Calculated properties

SiH2Cl2 adsorbed on bare rutile TiO2(110), coverage 0.87 per nm², intact | HSE06-D3//r2SCAN+rVV10 (remark: not checked against measurements; depends on the slab's thickness; at best metastable, as a reacted form is lower in r2SCAN+rVV10) | E_ads (negative for stable adsorption): -0.99 eV
interstitial C at the Σ3 (111)[1-10] symmetric tilt grain boundary in CsCl-type RuAl, one solute atom per 0.62 nm² | DFT (r2SCAN) (remark: not checked against measurements; the fracture surfaces are metastable) | Rice-Wang embrittlement energy per solute atom, signed negative for embrittlers and positive for cohesion enhancers, solute at its lowest-energy site on either fracture surface: -1.86 eV | ΔW_sep per unit area with the solute on its preferred fracture surface, at the most stable site: -0.48 J/m^2 | solute segregation energy to the free surface of RuAl, interstitial bulk reference, most favourable site on either fracture surface (negative favours segregation): -1.45 eV
SiH3(NMe2) adsorbed on amorphous SiO2 with 4.1 OH per nm², non-dissociative adsorption, θ = 0.69 nm⁻² | RPBE-D3//r2SCAN+rVV10 (remark: the same calculation in r2SCAN+rVV10 missed its lab check; one small patch, and a learned potential made the glass; the surface is metastable, as it has a lower form) | E_ads (negative for stable adsorption): -0.86 eV
β-Ga₂O₃ (C2/m), In dopant on a Ga site, Ga(oct) site, charge state 0, [defect] = 1 × 10²⁰ cm⁻³, directional average | PBEsol (partly with r2SCAN force constants) + T-matrix and Boltzmann transport (remark: the same calculation in r2SCAN missed its lab check) | κ_lat(200 K): 24.6 W/mK | κ_lat(400 K): 11.4 W/mK | κ_lat(600 K): 7.50 W/mK
interstitial H in amorphous In-Zn oxide (In:Zn = 1:1), mean over samples | r2SCAN + transition-state theory (remark: a learned potential made the glass; the activation energy is too high, to judge by measurements) | log10 of the defect diffusion coefficient in cm²/s for charge state +1 at 100 °C: -17.3 | log10 of the defect diffusion coefficient in cm²/s for charge state +1 at 200 °C: -14.0 | log10 of the defect diffusion coefficient in cm²/s for charge state +1 at 300 °C: -11.9 | log10 of the defect diffusion coefficient in cm²/s for charge state +1 at 400 °C: -10.4
gas-phase negative-ion formation process YF + e⁻ → F⁻ + Y | CCSD(T)//ωB97X-D3(BJ) (remark: not checked against measurements; an atom's spin-orbit lowering may be too small) | thermochemical threshold at 0 K: 3.66 eV
one Cr atom on free-standing monolayer 1H-MoTe2 with two Te vacancies, one in each face and as close as they can be | rev-vdW-DF2 on r2SCAN+rVV10 geometries (remark: not checked against measurements; assumes that the spin changes freely; leaving the opening costs more) | E_b for penetration through the sheet, from the landing site: 0.62 eV
H-terminated Si(110) (apart from the reaction site), band of the bend of SiH bonded to two Cl and Si (the lower in wavenumber of 2 such; one mode per cell) at the reacting site after the step SiHCl3(g) → SiHCl2* + Cl* (at two bonded surface atoms (bare Si and bare Si)), A_cell = 1.3 nm² | r2SCAN+rVV10 (remark: the product may have lower forms) | harmonic frequency: 755 cm^-1 | harmonic vibrational frequency upon H-to-D isotopic substitution: 572 cm^-1
the gas-phase ligand exchange Ru(C2H5)Cp(CO)2 + AlCl3 → RuCpCl(CO)2 + Al(C2H5)Cl2 | PW6B95-D3(BJ)//ωB97X-D3(BJ) (remark: not checked against measurements) | ΔH_r(T = 298 K): 48.3 kJ mol⁻¹
non-crystalline SiOₓ of composition x = 1.5 (Si₄₄O₆₆ cell), reaction Si-O + HF → Si-F + H-O of one molecule with one Si-O bond, scission of a representative 1.64 Å bond, with 4 O around the attacked silicon and 2 Si subtending 124° at the leaving oxygen | PBE0-D3(BJ) on r2SCAN+rVV10 geometries (remark: the glass is a bond-switching model; the highest of 2 saddles) | computed band gap E_g at Γ for the transition structure: 5.00 eV
(O₂)_i in amorphous In–Ga–Zn–O (In:Ga:Zn = 1:2:1), at a site beside a void where it rests at charge 0 as a triplet O2 molecule, with O bonded to In at 2.59 Å, and O bonded to In at 2.45 Å | DFT (r2SCAN) (remark: a learned potential made the glass; not checked against measurements, and a related check on crystals missed; one site in one model; includes a lasting rearrangement of the glass) | charge-state transition level (0/-) under the CBM: 1.11 eV | charge-state transition level (-/2-) under the CBM: 0.23 eV
[Cu(C₃H₄N₂)(H₂O)₂]+ (solvent: water), T-shaped, singlet, ligand bound by 1 ring N, protonated at ring N; ligand, in any protonation state: imidazole | B3LYP-D4/C-PCM with 12 explicit outer waters (remark: a structure keeps a stray imaginary mode) | average Cu–N(ring) bond length: 1.897 angstrom | average Cu–O_w bond distance: 2.187 angstrom | number of hydrogen bonds accepted from the solute by outer-shell water molecules: 5 | number of solute–outer water hydrogen bonds with the solute as acceptor: 2
fully oxygen-covered TiN(111), with the O adatoms extending the N sublattice and a third of them carrying H, surface O atom (bonded to 3 Ti; 0.1 Å below the adsorbate-free surface's top heavy atom) beside reacted atomic H (turned into H2 (with H from the slab, with no bond to the surface)), adsorption density 1.08 nm⁻² | RPBE ΔSCF on r2SCAN+rVV10 geometries (remark: its lab check passed, but had no case like this; an idealized termination; other products may be lower) | O 1s core-level binding energy relative to E_F (calibrated against one experimental peak): 529.98 eV
transfer of N(CH₃)₂ from adsorbed Ta(N(CH₃)₂)(NH) onto the N-terminated ε-TaN(101̄1) surface to leave adsorbed Ta(NH) | harmonic transition-state theory on optB88-vdW//rev-vdW-DF2 (remark: the same calculation in rev-vdW-DF2 missed its lab check on barriers) | log10 k_f(200 °C) in s⁻¹: 5.2 | log10 k_f(300 °C) in s⁻¹: 6.6 | log10 k_f(400 °C) in s⁻¹: 7.6 | log10 of the reverse rate coefficient in s⁻¹ per surface site at 300 °C, for unit coverages of the reacting species: 7.3
Ta substituting for Co at the Σ11 (113)[1-10] symmetric tilt grain boundary in fluorite CoSi2, 2.13 solute atoms per nm² | DFT (r2SCAN) | minimum Ta-Si distance: 2.49 angstrom | minimum Ta-Co distance: 2.76 angstrom | expansion normal to the boundary relative to the clean boundary: 0.20 angstrom
amorphous oxide with a metal composition of In:Ga:Zn = 3:1:2, In atom (neighbours O at 2.11, 2.11 and 2.14 Å; nearest metal In at 3.16 Å; 1.76 Å from the defect) with the most spin in its sphere at an O vacancy (charge +1; the missing O was bonded to 1 In, 1 Ga and 2 Zn; nearest metals In at 1.8 Å, Zn at 2.2 Å, Zn at 2.6 Å, Ga at 3.0 Å and Ga at 3.6 Å) | DFT (r2SCAN) (remark: not checked against measurements; a learned potential made the glass; this method's Ga and In couplings were 30 to 70% too small in two measured radicals; the isotropic part lacks core polarization; this form is never the stable one in HSE06) | ¹¹⁵In isotropic hyperfine coupling constant: 4696 MHz | principal value of A(¹¹⁵In) with the smallest magnitude: 4608 MHz | ¹¹⁵In hyperfine coupling tensor principal component (intermediate in magnitude): 4611 MHz | largest-magnitude principal value of the ¹¹⁵In hyperfine tensor: 4867 MHz
short-circuited metal-ferroelectric-metal capacitor of P4mm PbTiO₃(001) with RuO₂-terminated SrRuO₃(001) as the metal, 17 cation planes thick, ending in PbO, cubic perovskite SrRuO3 strained to fit the film, abrupt single-domain model, with Ba in place of all the outermost cations at its top interface | r2SCAN+rVV10 (remark: not checked against measurements; carriers spilled into the film in r2SCAN+rVV10, so barriers and fields reflect a pinned band edge, not the interface; sensitive to spin; a band edge is near the Fermi level in r2SCAN+rVV10, so carriers may spill into the film) | ferroelectric modulation of the two-interface mean electron barrier (P↑ minus P↓): -0.43 eV
zinc-blende AsGa (F4̄3m), P dopant on an As site, uncharged | PBEsol (partly with r2SCAN force constants) + T-matrix and Boltzmann transport (remark: the same calculation in r2SCAN missed its lab check) | k_L (300 K, defect conc. 1e17 cm⁻³): 35.9 W/mK | κ_lat(300 K) at a defect concentration of 1×10¹⁸ cm⁻³: 35.9 W/mK | phonon contribution to the thermal conductivity at 300 K with 1 × 10¹⁹ defects per cm³: 35.5 W/mK | lattice heat conductivity for 1 × 10²⁰ defects per cubic centimetre at 300 K: 32.2 W/mK | lattice part of the thermal conductivity at 300 K with 1 × 10²¹ defects per cm³: 20.7 W/mK
amorphous oxide with a metal composition of In:Ga:Zn = 5:1:3, Zn atom (bonded to 4 O; 2.55 Å from the defect) at interstitial H (charge +1; as a hydroxyl; nearest metals Zn at 2.3 Å, Zn at 2.6 Å, In at 2.6 Å, In at 2.6 Å and Ga at 2.8 Å) | DFT (r2SCAN) (remark: not checked against measurements; a learned potential made the glass; without the cell's charged background, about 0.2 eV higher per unit of positive charge; with the core hole its sign may differ) | Zn 1s XPS binding energy shift (initial-state approximation) referenced to the mean of all Zn sites in the defect-free film: -0.01 eV | initial-state Zn 1s core-level binding energy shift relative to the same atom in the defect-free structure: -0.04 eV
H-terminated Si(001)-(2×1), reaction H* + H* → H2(g) (recombinative desorption) at the two atoms of one dimer (Si-H and Ge-H), lateral cell area of 2.36 nm² | ωB97M-V//r2SCAN+rVV10 with a CCSD(T) cluster correction (remark: r2SCAN+rVV10 missed its lab check on barriers; a higher saddle may lie on the way; other bonds change too; the surface rearranged as it relaxed) | barrier height: 2.54 eV | energy barrier of the reverse surface reaction, from adsorbed products: 0.68 eV
two-atom system of uncharged Mn and Co in free space, zero of energy at infinitely separated atoms, lowest electronic state obtained | scalar-relativistic Hartree-Fock (remark: not checked against measurements) | interatomic potential energy U(r) at r = 0.25 Å: 7368.2 eV | interatomic potential energy U(r) at r = 0.3 Å: 4739.2 eV | interatomic potential energy U(r) at r = 0.35 Å: 3221.3 eV | interatomic potential energy U(r) at r = 0.4 Å: 2287.6 eV | interatomic potential energy U(r) at r = 0.45 Å: 1603.3 eV | interatomic potential energy U(r) at r = 0.5 Å: 1115.1 eV
W (Im3̄m), uniaxial tension along [111] superimposed on a constant hydrostatic tensile stress of 2 GPa, other stress components relaxed, stress and strain relative to the hydrostatic state | DFT (r2SCAN) | length of the most stretched W–W bond at 0% tensile strain: 2.748 angstrom | length of the most stretched W–W bond at 1% tensile strain: 2.776 angstrom | length of the most stretched W–W bond at 2.5% tensile strain: 2.817 angstrom | length of the most stretched W–W bond at 5% tensile strain: 2.886 angstrom | length of the most stretched W–W bond at 7.5% tensile strain: 2.954 angstrom | length of the most stretched W–W bond at 10% tensile strain: 3.023 angstrom
pristine Ag(111), ordered monolayer of the carboxylic acid C9H18O2 (R-COOH → RCOO* + ½ H2, R = octyl), coverage 4.63 molecules nm⁻², 1 per surface cell | r2SCAN+rVV10 on rev-vdW-DF2 geometries (remark: not checked against measurements) | SAM formation energy per molecule vs the unfunctionalized surface and gas-phase precursor (negative if exothermic): -1.05 eV | work function of the unfunctionalized surface: 4.53 eV
amorphous Si3N4 with 4.3 NH2 and 4.3 NH per nm², reaction N-H* + MoO2Cl2 → N-MoO2Cl* + HCl at a full inhibitor layer of CF3COOH (bound by CF3COOH + NH2* → C2O2F3* + NH3; 3.4 per nm²), less one molecule per cell,, 1.16 nm² cell | optB88-vdW//r2SCAN+rVV10 (remark: not checked against measurements; its edge-sharing tetrahedra may be unusually reactive; one patch of a glass that a learned potential made; the slab has a lower form) | transition-state energy referenced to the reactants at infinite separation: 0.12 eV | reaction barrier from the adsorbed state: 1.13 eV | reaction energy with the products still adsorbed, referenced to the separated reactants: 0.10 eV | ΔE, separated reactants → separated products: 0.20 eV